Simulation summary

According to optB88-vdW, gallium orthoniobate (GaNbO4) (No. 12) (remark: doubtful: it includes the strain energy of another functional's geometry) has a formation energy per atom of -2.61 eV/atom.
According to r²SCAN+D3(BJ)+SOC, La4GePTe2 (No. 10) has a DOS within ~0.4 eV of E_F of 0.321 states/eV per atom.
At the vdW-DF-cx level, Cs2AsCl5 (No. 107) shows a volume per atom of 33.4 Å³ per atom.
At the PBEsol0 level, NaGdSe2 (No. 166) (-1.6% (0001) biaxial strain) shows a net spin moment of 1.75 Bohr magnetons per atom.
According to PET-OMat-S (machine-learned potential), NiRh2Al3 (No. 164) (remark: doubtful: the cell is unstable against strain in DFT) has a second-order elastic constant C11 of 282.5 GPa, a second-order elastic constant C12 of 141.0 GPa, a second-order elastic constant C13 of 106.8 GPa, a second-order elastic constant C33 of 320.2 GPa and a second-order elastic constant C44 of 32.00 GPa.
At the revTPSS level, TiV2MoSe6 (No. 146) (remark: doubtful: it includes the strain energy of another functional's geometry) shows a formation energy per atom of -0.73 eV/atom.
According to PET-OMat-S (machine-learned potential), TiNi6Si4 (No. 187) has a lowest zone-centre optic mode frequency (negative when imaginary) of 130.5 cm⁻¹.
At the r2SCAN level, CuAu2AgIn (No. 156) shows a DOS within ~0.2 eV of E_F of 0.278 states/eV per atom.